Relaxed structures from a DFT study of an O vacancy near the interface of Al-doped HfO2/SiO2 on Si(001)

They can include metastable forms and reference structures, such as a clean host or a free molecule. Learned potentials proposed many of the starting structures, and made any amorphous part.

A reaction's end (Al4H5Hf30O129Si122, charge +1), relaxed in r2SCAN:
290
Lattice="10.8885 0 0 0 10.8885 0 1.0586 -0.7859 38.2747" pbc="T T T"
O 2.985 2.763 0.105
Si 9.396 9.174 0.28
Si 1.956 1.529 0.403
Si 9.963 4.228 0.452
Si 1.214 6.484 0.534
Si 7.259 6.899 0.524
Si 6.463 0.76 0.565
Si 4.091 3.828 0.646
Si 4.824 9.921 0.63
Si 0.23 2.59 1.665
Si 0.097 8.115 1.74
Si 8.321 10.757 1.686
Si 5.639 2.572 1.843
Si 8.413 5.343 1.82
Si 2.871 5.406 1.832
Si 5.696 8.1 1.804
Si 2.999 10.824 1.776
Si 9.726 1.247 3.025
Si 1.542 3.956 3.143
Si 7.028 3.97 3.127
Si 4.284 6.756 3.131
Si 1.56 9.446 3.051
Si 4.266 1.276 3.246
Si 9.713 6.74 3.196
Si 7.062 9.407 3.197
Si 0.206 -0.086 4.429
Si 8.402 2.611 4.458
Si 0.203 5.345 4.498
Si 5.653 5.357 4.465
Si 2.91 8.105 4.472
Si 5.666 10.781 4.528
Si 2.901 2.645 4.55
Si 8.376 8.064 4.576
Si 7.034 1.275 5.846
Si 4.3 4.011 5.85
Si 1.578 6.713 5.837
Si 9.765 9.449 5.848
Si 1.538 1.26 5.862
Si 9.728 3.984 5.855
Si 6.991 6.696 5.887
Si 4.275 9.434 5.871
Si 2.916 -0.088 7.229
Si 8.392 -0.086 7.195
Si 5.66 2.638 7.198
Si 11.085 2.63 7.226
Si 8.369 5.337 7.233
Si 2.947 5.369 7.2
Si 0.215 8.069 7.2
Si 5.631 8.068 7.235
Si 4.301 1.282 8.576
Si 9.726 1.259 8.578
Si 1.592 4.002 8.554
Si 7.003 3.98 8.587
Si 4.279 6.706 8.596
Si 9.741 6.722 8.583
Si 1.553 9.421 8.576
Si 7.023 9.453 8.556
Si 5.679 -0.075 9.935
Si 11.072 -0.115 9.933
Si 2.936 2.643 9.935
Si 8.357 2.602 9.928
Si 5.648 5.346 9.945
Si 11.14 5.364 9.922
Si 2.913 8.072 9.932
Si 8.368 8.101 9.933
Si 9.765 3.962 11.209
Si 4.294 9.435 11.246
Si 1.566 1.242 11.254
Si 4.3 3.989 11.322
Si 1.584 6.73 11.337
Si 6.996 6.745 11.279
Si 9.703 9.453 11.344
Si 7.031 1.264 11.354
Si 8.44 5.366 12.51
Si 2.96 -0.09 12.598
Si 11.064 2.571 12.591
Si 5.667 2.638 12.698
Si 2.977 5.377 12.691
Si 5.594 8.091 12.655
Si 11.087 8.1 12.682
Si 8.352 -0.098 12.778
Si 1.56 3.95 13.878
Si 7.075 4.092 13.912
Si 4.294 1.244 14.025
Si 9.713 6.703 13.977
Si 1.609 9.456 13.994
Si 9.745 1.279 14.121
Si 4.316 6.715 14.138
Si 6.916 9.422 14.097
Si 2.74 2.479 15.249
Si 10.908 5.083 15.191
Si 6.263 5.865 15.219
Si 7.907 7.603 15.17
Si 0.6 0.203 15.333
Si 8.604 3.001 15.286
Si 3.057 8.262 15.42
Si 5.265 10.509 15.447
O 1.644 1.374 15.793
O 9.776 4.046 15.754
O 4.165 9.372 15.895
H 3.349 3.146 16.426
O 0.848 5.567 16.504
H 8.257 7.923 16.575
O 7.829 2.632 16.683
O 6.212 5.372 16.792
O 2.328 7.703 16.791
O 11.161 10.37 16.774
O 5.688 0.292 16.872
Si 1.233 6.748 17.514
O 9.748 1.377 17.862
O 10.761 7.542 17.889
Si 8.342 2.114 18.119
Si 10.549 0.02 18.154
O 4.109 5.089 18.244
Si 5.647 5.575 18.271
Si 6.016 0.136 18.446
O 7.247 1.136 18.748
O 9.57 9.756 18.719
O 5.717 7.101 18.78
O 6.505 9.524 18.758
O 1.794 6.082 18.887
O 8.283 7.554 18.991
Si 9.772 8.171 18.986
O 8.588 3.261 19.236
O 0.735 0.34 19.347
O 6.423 4.678 19.359
Si 3.023 5.181 19.421
Si 6.805 8.1 19.427
O 4.822 0.556 19.466
O 2.578 3.651 19.821
Si 7.632 4.098 20.224
O 10.439 8 20.455
O 8.59 5.28 20.829
O 3.66 5.866 20.754
Si 11.204 0.687 20.869
O 9.579 0.949 20.922
O 6.73 8.145 21.045
O 6.891 0.154 21.315
O 1.004 2.073 21.349
Si 2.307 3.041 21.288
Hf 4.933 0.689 21.426
O 6.953 3.242 21.452
Si 8.361 0.447 21.827
O 0.671 10.341 21.865
O 3.539 2.197 21.953
O 2.026 4.332 22.25
O 1.923 7.852 22.212
O 3.912 10.14 22.197
Si 9.111 5.69 22.288
Hf 10.876 8.524 22.251
Hf 3.017 6.286 22.539
Al 7.605 8.495 22.458
O 8.865 9.85 22.494
O 10.656 5.506 22.675
O 8.926 7.301 22.677
O 8.194 1.356 23.19
O 8.168 4.797 23.3
O 5.481 1.438 23.375
Hf 6.858 2.953 23.419
O 4.229 7.548 23.512
Hf 2.921 9.291 23.619
Al 0.863 4.433 23.652
O 6.953 8.958 24.044
O 0.803 8.743 24.257
Hf 3.784 2.048 24.373
O 5.086 3.771 24.358
O 1.988 5.693 24.357
O 1.935 3.012 24.48
Hf 8.457 -0.289 24.643
O 2.622 0.294 24.573
O 10.273 0.497 24.658
O 10.376 3.773 24.668
Hf 5.596 7.904 25.232
Hf 8.759 5.087 25.266
O 6.931 6.165 25.284
Hf 11.193 2.019 25.384
O 7.528 3.415 25.395
O 3.999 9.256 25.409
O 10.187 6.341 25.825
O 7.542 0.837 25.861
O 4.358 6.34 25.94
Hf 10.982 8.23 26.04
O 9.21 9.283 26.009
Hf 5.697 4.708 26.137
Hf 2.54 5.385 26.235
O 4.29 1.467 26.287
Hf 2.988 -0.185 26.638
O 1.539 1.451 26.846
O 3.869 4.022 26.931
O 1.48 6.888 27.044
O 6.375 8.535 27.028
O 1.43 9.388 27.107
Hf 8.043 2.232 27.18
O 10.051 2.255 27.151
O 1.002 4.334 27.195
O 8.673 4.681 27.369
O 6.252 3.231 27.58
O 6.144 5.866 27.889
O 9.971 7.735 27.925
Hf 10.402 5.709 27.989
Hf 8.624 9.287 28
O 3.843 9.089 28.194
O 7.895 0.373 28.34
Hf 4.376 2.415 28.253
Hf 0.889 2.636 28.444
O 3.13 0.749 28.517
Hf 5.603 7.687 28.699
Hf 2.038 8.061 28.666
O 3.589 6.617 28.911
O 10.188 10.118 28.975
O 2.711 3.289 29.21
Hf 7.09 4.718 29.193
O 7.947 2.836 29.441
O 7.608 8.286 29.367
O 5.406 0.965 29.486
O 10.778 4.102 29.474
O 11.692 6.591 29.626
O 5.183 3.93 29.785
O 8.925 5.796 29.803
Hf 3.886 -0.518 29.891
Hf 7.375 1.09 30.093
Hf 3.564 5.028 30.115
O 1.852 9.551 30.092
O 11.691 1.615 30.392
O 6.433 6.329 30.439
O 5.017 8.682 30.453
Hf 10.91 -0.326 30.65
Al 8.045 7.14 30.753
Hf 10.815 5.436 31.017
O 8.898 0.194 31.136
O 1.926 4.621 31.369
Al 1.414 2.865 31.577
O 3.916 6.155 31.726
O 3.79 -0.059 31.786
O 6.528 0.342 31.847
O 9.438 6.72 32.017
O 7.439 8.281 32.019
Hf 5.368 7.641 32.241
O 10.233 9.214 32.159
O 10.785 3.573 32.321
O 0.913 6.95 32.511
Si 5.102 0.036 32.683
O 2.637 2.384 32.689
H 11.326 0.573 32.766
Hf 7.922 10.054 32.763
Si 10.423 7.754 32.862
O 7.189 3.467 33.129
O 6.153 6.054 33.181
O 5.626 9.494 33.24
Hf 2.581 5.965 33.297
O 3.5 7.979 33.364
O 5.059 1.427 33.478
O 9.107 1.448 33.546
O 4.552 3.955 33.502
Si 3.849 2.483 33.733
Si 6.083 4.563 33.739
Si 10.617 0.955 34.02
Si 10.909 3.731 33.995
Si 8.235 2.757 34.182
O 1.101 4.861 34.216
O 10.094 8.027 34.44
O 9.373 3.879 34.526
O 3.468 -0.43 34.65
O 11.365 2.259 34.583
O 7.583 -0.439 34.675
Si 3.186 8.868 34.712
O 1.594 8.657 34.935
O 10.621 -0.326 34.978
O 3.476 5.887 35.031
O 3.456 2.116 35.268
O 6.505 4.591 35.279
O 7.466 2.074 35.41
Si 10.991 9.024 35.424
Si 3.848 0.637 35.864
Si 7.051 0.55 35.855
O 4.008 8.243 35.947
O 5.443 0.485 36.134
Si 3.897 6.673 36.369
Si 6.342 4.955 36.829
O 5.305 6.183 36.971
O 10.842 8.886 37.007
O 2.879 0.216 37.099
O 7.831 0.25 37.231
O 7.751 5.404 37.436
H 10.372 2.892 37.505
O 2.781 6.529 37.501
H 5.624 8.84 37.479
O 5.811 3.633 37.555
O 1.247 4.558 38.229
O 9.376 7.215 38.221

A reaction's end (Al4H5Hf30O129Si122, charge +1), relaxed in r2SCAN:
290
Lattice="10.8885 0 0 0 10.8885 0 1.0586 -0.7859 38.2747" pbc="T T T"
O 2.981 2.75 0.088
Si 9.409 9.171 0.251
Si 1.962 1.513 0.41
Si 9.972 4.22 0.461
Si 1.234 6.469 0.51
Si 7.283 6.894 0.549
Si 6.47 0.741 0.558
Si 4.1 3.812 0.614
Si 4.83 9.907 0.633
Si 0.239 2.58 1.669
Si 0.115 8.109 1.712
Si 8.335 10.746 1.675
Si 5.65 2.567 1.823
Si 8.437 5.341 1.838
Si 2.89 5.394 1.813
Si 5.708 8.093 1.811
Si 3.011 10.817 1.782
Si 9.73 1.237 3.022
Si 1.565 9.437 3.045
Si 1.559 3.952 3.135
Si 7.034 3.963 3.121
Si 4.291 6.746 3.125
Si 4.28 1.278 3.24
Si 9.741 6.744 3.193
Si 7.076 9.405 3.195
Si 0.211 10.795 4.425
Si 2.912 2.642 4.546
Si 8.406 2.605 4.454
Si 0.221 5.342 4.494
Si 5.66 5.349 4.462
Si 2.916 8.097 4.466
Si 5.677 10.78 4.523
Si 8.389 8.06 4.571
Si 7.04 1.273 5.847
Si 4.306 4.008 5.85
Si 9.735 3.982 5.846
Si 1.586 6.71 5.839
Si 9.771 9.446 5.848
Si 1.544 1.256 5.855
Si 6.999 6.692 5.88
Si 4.281 9.431 5.862
Si 2.921 -0.091 7.223
Si 8.396 -0.09 7.195
Si 0.201 2.627 7.219
Si 5.663 2.635 7.198
Si 8.374 5.334 7.228
Si 2.953 5.366 7.201
Si 0.219 8.066 7.2
Si 5.637 8.065 7.227
Si 4.302 1.28 8.574
Si 9.729 1.259 8.574
Si 1.593 4.001 8.553
Si 7.005 3.979 8.585
Si 4.283 6.706 8.593
Si 9.741 6.72 8.581
Si 1.555 9.421 8.573
Si 7.024 9.451 8.555
Si 5.679 -0.077 9.934
Si 11.071 -0.115 9.931
Si 2.935 2.642 9.934
Si 8.358 2.6 9.926
Si 5.649 5.346 9.942
Si 11.138 5.363 9.922
Si 2.913 8.072 9.929
Si 8.366 8.098 9.933
Si 9.76 3.962 11.21
Si 4.29 9.436 11.244
Si 1.561 1.243 11.253
Si 4.298 3.991 11.32
Si 1.58 6.732 11.333
Si 6.99 6.745 11.28
Si 9.7 9.455 11.342
Si 7.03 1.264 11.353
Si 8.429 5.362 12.511
Si 2.953 -0.09 12.596
Si 11.059 2.572 12.592
Si 5.665 2.638 12.695
Si 2.972 5.38 12.688
Si 5.586 8.094 12.656
Si 11.081 8.102 12.681
Si 8.348 -0.099 12.78
Si 1.554 3.956 13.875
Si 7.064 4.092 13.92
Si 4.288 1.246 14.018
Si 9.699 6.705 13.97
Si 1.6 9.461 13.995
Si 9.739 1.282 14.124
Si 4.302 6.721 14.14
Si 6.905 9.424 14.1
Si 2.741 2.489 15.241
Si 10.895 5.09 15.182
Si 6.242 5.865 15.223
Si 7.893 7.6 15.168
Si 0.599 0.214 15.336
Si 8.596 3.001 15.293
Si 3.041 8.27 15.428
Si 5.253 10.515 15.449
O 9.768 4.051 15.749
O 1.645 1.386 15.785
O 4.154 9.377 15.899
H 3.355 3.155 16.416
O 0.826 5.589 16.494
H 8.247 7.922 16.57
O 7.833 2.631 16.697
O 6.165 5.376 16.796
O 2.3 7.722 16.798
O 11.171 10.393 16.784
O 5.67 0.313 16.869
Si 1.192 6.771 17.511
O 9.789 1.426 17.885
O 10.716 7.563 17.873
Si 8.352 2.109 18.131
Si 10.543 0.038 18.16
O 4.038 5.092 18.226
Si 5.585 5.549 18.274
Si 6.004 0.148 18.442
O 7.298 1.07 18.729
O 9.514 9.787 18.665
O 5.678 7.058 18.823
O 6.393 9.508 18.756
O 1.732 6.095 18.886
O 8.224 7.583 18.961
Si 9.709 8.205 18.95
O 8.544 3.253 19.264
O 6.33 4.594 19.336
O 0.713 0.299 19.38
Si 2.959 5.183 19.412
Si 6.746 8.099 19.434
O 4.843 0.646 19.463
O 2.511 3.657 19.824
Si 7.548 4.073 20.226
O 10.354 8.053 20.429
O 3.6 5.863 20.74
O 8.449 5.305 20.821
Si 11.193 0.664 20.901
O 9.567 0.93 20.954
O 6.693 8.164 21.05
O 6.884 0.143 21.341
Si 2.276 3.049 21.298
Hf 4.936 0.751 21.427
O 0.999 2.048 21.375
O 6.899 3.207 21.463
Si 8.35 0.438 21.869
O 0.661 10.332 21.911
O 3.533 2.251 21.97
O 1.856 7.902 22.142
O 3.858 10.218 22.143
Hf 10.8 8.507 22.236
O 1.965 4.323 22.271
Si 9.014 5.714 22.264
Hf 2.95 6.351 22.509
Al 7.54 8.535 22.477
O 8.853 9.846 22.541
O 10.585 5.583 22.574
O 8.836 7.312 22.681
O 8.183 1.339 23.232
O 8.15 4.783 23.303
O 5.466 1.437 23.397
Hf 6.855 2.937 23.441
O 4.15 7.635 23.425
Hf 2.822 9.385 23.542
Al 0.775 4.565 23.592
O 6.913 8.973 24.072
O 0.734 8.766 24.22
O 1.846 5.852 24.267
Hf 3.788 2.081 24.405
O 5.105 3.765 24.362
O 2.551 0.397 24.545
O 10.387 3.844 24.639
Hf 8.488 -0.301 24.717
O 10.267 0.571 24.712
O 2.046 3.263 24.722
Hf 5.469 7.904 25.167
Hf 8.692 5.111 25.289
O 6.91 6.165 25.276
O 3.887 9.295 25.328
Hf 11.208 2.097 25.419
O 7.538 3.414 25.405
O 4.283 6.243 25.779
O 7.543 0.844 25.883
O 10.079 6.375 25.969
Hf 11.051 8.189 26.018
Hf 5.662 4.723 26.134
Hf 2.467 5.207 26.085
O 9.27 9.289 26.131
O 4.29 1.471 26.294
Hf 2.971 -0.168 26.639
O 1.532 1.449 26.858
O 1.568 6.824 26.945
O 6.097 8.497 26.945
O 3.864 4.029 26.969
O 1.422 9.407 27.049
O 10.054 2.265 27.143
Hf 8.045 2.25 27.195
O 0.96 4.301 27.232
O 8.65 4.651 27.394
O 6.246 3.237 27.586
O 6.116 5.876 27.866
Hf 10.431 5.677 28.01
O 10.381 7.852 28.103
O 3.754 9.13 28.178
Hf 8.963 9.418 28.16
Hf 4.379 2.428 28.275
O 7.961 0.381 28.351
O 3.111 0.773 28.539
Hf 0.893 2.557 28.502
Hf 1.947 8.046 28.62
Hf 5.561 7.703 28.654
O 3.608 6.701 28.914
O 10.4 -0.496 29.056
O 2.689 3.294 29.204
Hf 7.076 4.729 29.165
O 7.75 8.311 29.264
O 5.419 0.965 29.485
O 7.909 2.841 29.474
O 10.746 4.015 29.512
O 0.95 6.409 29.627
O 8.993 5.827 29.741
O 5.14 3.991 29.756
Hf 3.857 -0.535 29.883
Hf 3.489 5.065 30.048
Hf 7.384 1.07 30.101
O 1.862 9.5 30.151
O 6.492 6.364 30.401
O 5.068 8.712 30.42
O 0.909 1.623 30.452
Al 8.104 7.165 30.678
Hf 11.039 -0.283 30.859
Hf 10.833 5.367 31.016
O 8.913 0.145 31.143
O 1.95 4.585 31.421
Al 1.472 2.836 31.637
O 3.951 6.11 31.699
O 3.813 -0.063 31.79
O 6.55 0.312 31.854
O 9.437 6.639 32.012
O 7.478 8.269 31.965
O 10.226 9.112 32.139
Hf 5.421 7.596 32.18
O 10.822 3.545 32.381
O 0.907 6.862 32.536
Si 5.133 -0.023 32.676
O 2.721 2.386 32.723
Hf 7.965 10.021 32.746
Si 10.412 7.669 32.869
O 6.211 6.015 33.138
O 7.323 3.456 33.156
O 5.636 9.425 33.216
Hf 2.625 5.942 33.272
O 3.514 7.931 33.329
O 5.105 1.334 33.546
O 9.209 1.434 33.571
O 4.688 3.881 33.556
Si 10.755 0.741 33.668
Si 3.946 2.442 33.741
Si 6.199 4.542 33.745
Si 10.961 3.727 34.026
Si 8.327 2.688 34.215
O 1.2 4.782 34.291
O 10.102 7.968 34.444
O 11.483 2.166 34.572
O 9.476 3.785 34.646
O 3.457 -0.494 34.656
O 7.579 -0.461 34.654
Si 3.203 8.797 34.691
O 10.718 -0.37 34.886
H 1.532 2.093 34.886
O 1.622 8.544 34.94
O 3.551 5.836 34.996
O 3.369 2.034 35.235
O 6.625 4.626 35.281
O 7.477 2.042 35.41
Si 11.02 8.991 35.391
Si 7.059 0.518 35.841
Si 3.848 0.563 35.864
O 4.053 8.194 35.917
O 5.442 0.472 36.133
Si 3.941 6.624 36.343
Si 6.384 4.931 36.831
O 5.342 6.155 36.974
O 10.848 8.884 36.98
O 2.873 0.185 37.105
O 7.828 0.208 37.22
H 10.376 2.881 37.516
O 5.802 3.597 37.501
O 7.774 5.351 37.493
O 2.805 6.479 37.457
H 5.619 8.826 37.484
O 1.259 4.539 38.22
O 9.384 7.208 38.212

A reaction's end (Al4H5Hf30O129Si122, charge +1), relaxed in HSE06:
290
Lattice="10.8885 0 0 0 10.8885 0 1.0586 -0.7859 38.2747" pbc="T T T"
O 2.996 2.766 0.129
Si 9.413 9.166 0.288
Si 1.978 1.527 0.419
Si 9.975 4.224 0.478
Si 6.477 0.751 0.588
Si 1.229 6.473 0.558
Si 7.274 6.901 0.551
Si 4.104 3.827 0.666
Si 4.835 9.919 0.663
Si 0.245 2.585 1.68
Si 8.338 10.749 1.699
Si 8.427 5.343 1.842
Si 0.109 8.111 1.752
Si 5.709 8.098 1.829
Si 3.012 10.828 1.802
Si 5.65 2.568 1.859
Si 2.882 5.398 1.858
Si 9.736 1.245 3.034
Si 7.036 3.97 3.14
Si 4.291 6.756 3.148
Si 1.566 9.447 3.063
Si 1.55 3.95 3.16
Si 9.723 6.743 3.211
Si 7.075 9.408 3.211
Si 4.277 1.28 3.263
Si 0.21 -0.087 4.438
Si 8.409 2.609 4.464
Si 0.21 5.343 4.507
Si 5.659 5.355 4.476
Si 2.914 8.106 4.481
Si 5.674 10.78 4.536
Si 2.908 2.645 4.564
Si 8.383 8.063 4.588
Si 1.58 6.714 5.842
Si 1.541 1.26 5.868
Si 7.038 1.276 5.85
Si 4.303 4.013 5.858
Si 9.731 3.985 5.859
Si 6.994 6.696 5.892
Si 4.279 9.436 5.875
Si 9.769 9.451 5.854
Si 2.917 -0.088 7.229
Si 8.393 -0.086 7.195
Si 5.661 2.638 7.198
Si 11.086 2.631 7.226
Si 8.37 5.337 7.234
Si 2.947 5.37 7.202
Si 0.216 8.069 7.201
Si 5.631 8.068 7.234
Si 4.299 1.286 8.572
Si 9.724 1.261 8.573
Si 1.589 4.005 8.552
Si 7 3.982 8.584
Si 4.276 6.709 8.592
Si 9.738 6.725 8.579
Si 1.55 9.424 8.572
Si 7.02 9.455 8.553
Si 5.675 -0.072 9.927
Si 11.066 -0.113 9.925
Si 2.931 2.645 9.927
Si 8.353 2.601 9.919
Si 5.643 5.348 9.936
Si 11.133 5.367 9.915
Si 2.907 8.075 9.923
Si 8.362 8.102 9.926
Si 1.557 1.246 11.241
Si 9.755 3.964 11.196
Si 4.284 9.44 11.231
Si 7.025 1.267 11.344
Si 4.294 3.992 11.311
Si 1.575 6.736 11.323
Si 6.985 6.749 11.267
Si 9.693 9.458 11.332
Si 8.42 5.362 12.491
Si 2.947 -0.089 12.579
Si 11.055 2.576 12.574
Si 5.583 8.099 12.636
Si 5.659 2.639 12.682
Si 2.967 5.382 12.67
Si 11.075 8.105 12.665
Si 8.342 -0.096 12.766
Si 1.55 3.96 13.855
Si 7.058 4.094 13.902
Si 9.691 6.703 13.943
Si 4.281 1.246 14
Si 1.592 9.465 13.976
Si 9.735 1.288 14.1
Si 4.299 6.727 14.109
Si 6.899 9.426 14.079
Si 7.886 7.598 15.135
Si 2.734 2.49 15.218
Si 10.887 5.092 15.157
Si 6.233 5.871 15.195
Si 0.591 0.221 15.312
Si 8.593 3.005 15.269
Si 3.036 8.268 15.397
Si 5.243 10.511 15.427
O 9.764 4.052 15.718
O 1.637 1.39 15.754
O 4.147 9.372 15.866
H 3.346 3.152 16.396
O 0.812 5.593 16.469
H 8.245 7.911 16.536
O 7.83 2.641 16.672
O 6.148 5.401 16.771
O 2.298 7.711 16.762
O 11.162 10.406 16.76
O 5.651 0.298 16.852
Si 1.198 6.764 17.485
O 9.754 1.41 17.86
O 10.73 7.557 17.867
Si 10.539 0.043 18.137
Si 8.331 2.113 18.107
O 4.063 5.077 18.239
Si 5.599 5.563 18.259
Si 5.986 0.144 18.423
O 7.255 1.099 18.702
O 6.415 9.516 18.74
O 9.544 9.779 18.664
O 5.688 7.072 18.808
O 1.752 6.086 18.851
Si 9.731 8.198 18.947
O 8.239 7.592 18.952
O 8.545 3.247 19.244
O 6.37 4.629 19.318
O 0.707 0.338 19.351
Si 2.966 5.181 19.403
Si 6.761 8.108 19.417
O 4.821 0.61 19.451
O 2.505 3.663 19.823
Si 7.572 4.086 20.21
O 10.376 8.037 20.421
O 3.589 5.864 20.736
O 8.495 5.297 20.808
Si 11.176 0.682 20.872
O 9.553 0.939 20.93
O 6.704 8.173 21.031
O 6.871 0.164 21.321
Si 2.267 3.046 21.289
Hf 4.916 0.736 21.412
O 0.981 2.06 21.359
O 6.914 3.242 21.453
Si 8.337 0.449 21.841
O 3.516 2.234 21.95
O 0.638 10.342 21.868
O 1.878 7.908 22.158
Hf 10.823 8.519 22.22
O 3.864 10.208 22.172
O 1.973 4.313 22.277
Si 9.037 5.722 22.251
Hf 2.959 6.345 22.509
Al 7.547 8.527 22.462
O 8.837 9.859 22.52
O 10.603 5.59 22.574
O 8.856 7.321 22.654
O 8.181 1.349 23.204
O 8.164 4.804 23.294
O 5.466 1.46 23.365
Hf 6.858 2.951 23.422
O 4.16 7.612 23.452
Al 0.779 4.569 23.59
Hf 2.852 9.357 23.572
O 6.912 8.946 24.053
O 0.747 8.765 24.219
O 1.874 5.832 24.271
Hf 3.802 2.073 24.409
O 5.116 3.758 24.375
O 2.571 0.379 24.569
O 10.402 3.821 24.616
Hf 8.514 -0.283 24.671
O 10.276 0.598 24.703
O 2.069 3.247 24.741
Hf 5.505 7.898 25.191
Hf 8.706 5.101 25.276
O 6.916 6.151 25.286
Hf 11.224 2.106 25.433
O 7.557 3.401 25.393
O 3.924 9.284 25.353
O 4.297 6.245 25.814
O 7.561 0.82 25.873
O 10.146 6.321 25.88
Hf 11.038 8.164 26.014
O 9.266 9.273 26.045
Hf 5.673 4.717 26.148
Hf 2.48 5.194 26.093
O 4.296 1.458 26.293
Hf 2.972 -0.175 26.639
O 1.526 1.43 26.887
O 3.875 4.014 26.973
O 1.539 6.79 26.988
O 6.203 8.481 26.971
O 1.452 9.344 27.063
Hf 8.049 2.225 27.182
O 10.056 2.27 27.151
O 0.971 4.277 27.21
O 8.655 4.677 27.389
O 6.26 3.219 27.577
O 6.124 5.856 27.887
Hf 10.427 5.679 28.002
O 10.166 7.769 27.978
Hf 8.804 9.328 28.055
O 3.813 9.09 28.193
O 7.946 0.359 28.347
Hf 4.398 2.41 28.273
O 3.148 0.745 28.525
Hf 0.904 2.602 28.499
Hf 2.028 8.012 28.618
Hf 5.595 7.684 28.683
O 3.623 6.651 28.945
O 10.298 10.208 28.996
O 2.714 3.275 29.227
Hf 7.105 4.713 29.175
O 7.68 8.276 29.293
O 7.933 2.82 29.45
O 5.431 0.945 29.483
O 10.781 4.062 29.503
O 0.873 6.5 29.62
O 5.181 3.941 29.772
O 8.967 5.796 29.787
Hf 3.881 -0.548 29.885
Hf 7.392 1.063 30.097
Hf 3.558 5.032 30.101
O 1.865 9.509 30.09
O 6.478 6.335 30.425
O 5.06 8.69 30.442
O 0.851 1.603 30.458
Hf 10.979 -0.334 30.713
Al 8.085 7.147 30.713
Hf 10.844 5.408 31.031
O 8.912 0.142 31.152
O 1.954 4.601 31.397
Al 1.45 2.858 31.629
O 3.945 6.131 31.729
O 3.807 -0.081 31.787
O 6.541 0.348 31.852
O 9.48 6.726 31.995
O 7.473 8.269 31.99
Hf 5.405 7.613 32.218
O 10.318 9.195 32.172
O 10.817 3.564 32.357
O 0.942 6.908 32.527
Si 5.116 0.021 32.679
O 2.675 2.378 32.729
H 11.351 0.57 32.801
Hf 7.907 10.038 32.771
Si 10.465 7.734 32.865
O 7.229 3.461 33.168
O 6.179 6.034 33.185
O 5.673 9.48 33.213
Hf 2.617 5.942 33.312
O 3.543 7.955 33.381
O 5.079 1.398 33.494
O 4.597 3.932 33.545
O 9.137 1.447 33.574
Si 3.888 2.465 33.765
Si 6.121 4.555 33.769
Si 10.944 3.716 34.03
Si 10.635 0.944 34.054
Si 8.271 2.751 34.219
O 1.141 4.837 34.241
O 10.129 8.006 34.441
O 11.39 2.243 34.616
O 9.412 3.867 34.563
O 3.519 -0.459 34.669
O 7.602 -0.447 34.688
Si 3.217 8.843 34.725
O 1.622 8.656 34.934
O 10.64 -0.345 34.995
O 3.494 5.874 35.051
O 3.492 2.087 35.293
O 6.547 4.596 35.305
O 7.503 2.06 35.441
Si 11.018 9.005 35.431
Si 7.082 0.536 35.875
Si 3.885 0.611 35.883
O 4.017 8.223 35.972
O 5.478 0.472 36.155
Si 3.913 6.654 36.389
Si 6.364 4.954 36.853
O 5.325 6.177 36.984
O 10.868 8.859 37.011
O 2.917 0.203 37.12
O 7.851 0.231 37.255
H 10.384 2.89 37.532
O 7.765 5.403 37.47
O 2.804 6.503 37.524
H 5.62 8.834 37.517
O 5.824 3.639 37.581
O 9.386 7.215 38.244
O 1.259 4.551 38.261
